DFT results

When the (101) facet of Y2SiSe [I4_1/amd, No. 141] (10.3 Å slab) is calculated with r2SCAN+SOC, the density of states within about 0.2 eV of the Fermi level is 0.101 states/eV per atom. We ran r2SCAN+SOC on the (100) facet of Sc3Pt2Al [Immm, No. 71] (3.5 Å slab) and found that its density of states within about 0.2 eV of the Fermi level is 0.831 states/eV per atom. We ran r2SCAN+rVV10+SOC on zinc replacing indium in MgRh3In2 [P-3m1, No. 164] (1 of 12 replaced) and found that its substitution energy is 0.54 eV. When YAgSTe [C2/m, No. 12] is calculated with DFT (PBEsol), the volume is 24.7 Å³ per atom. When a (001) film of LiInF3 (about 13 Å thick (on the ordered crystal's own axes), with Ga for the outermost In) is calculated with WC, the work function is 5.37 eV. When the (001) facet of sodium hydrogen fluoride [Pnnm, No. 58] (5.2 Å slab) is calculated with HSE06 hybrid DFT, the ionization potential is 9.40 eV. We ran r2SCAN+rVV10 on a two-dimensional (2D) nanosheet of tin sesquisulfide [P2_1/m, No. 11] (layer count 1) and found that its cleavage energy is 0.32 J/m². We ran DFT (PBEsol) on K4Ag2Au2Se3S [Imm2, No. 44] and found that its bulk modulus is 36 GPa. We ran r2SCAN+D3(BJ)+SOC on a neutral H vacancy in Hf2PdH2 [I4/mmm] (25-atom cell, from the pure elements) (remark: doubtful: it includes the strain energy of another functional's geometry) and found that its formation energy is 0.77 eV. We ran MACE-MPA-0 (machine-learned potential) on Fe2Hf3Si4 [C2/m] and found that its bulk modulus is 162 GPa. We ran r2SCAN meta-GGA on Sr2PbGe2 [Cmmm] and found that its volume is 29.0 Å³ per atom. When the (110) facet of ScZrRh2 [Fm-3m, No. 225] (9.1 Å slab) is calculated with DFT (PBEsol), the density of states within about 0.2 eV of the Fermi level is 0.552 states/eV per atom.